## H3O⁺-promoted hydrolysis of the Si–N bond of the Si3N4 model cluster Si(OH)3-NHSi(OH)3 in water, with 3 extra explicit water molecules and 1 M etchant, via an associative route
LC-ωPBE-D3(BJ)/SMD//B3LYP-D4 results
remark: this method missed its lab check
Gibbs energy of the reactant complex relative to the separated reactants (25 °C): 21.8 kJ/mol
Gibbs energy of the first transition state relative to the separated reactants (Si-O forms, 25 °C): 44.1 kJ/mol
Gibbs energy of the intermediate relative to the separated reactants (adduct, 25 °C): 27.5 kJ/mol
Gibbs energy of the second transition state relative to the separated reactants (Si-N breaks and H transfer, 25 °C): 36.8 kJ/mol
Gibbs energy of the product complex relative to the separated reactants (25 °C): -32.2 kJ/mol

## gas-phase dissociative ionization e⁻ + SnCl2(NMe2) → SnCl2⁺ + NMe2 + 2 e⁻
PBE0-D3(BJ)//ωB97X-D3(BJ) results
remark: not checked against measurements
thermochemical threshold energy at 0 K: 10.90 eV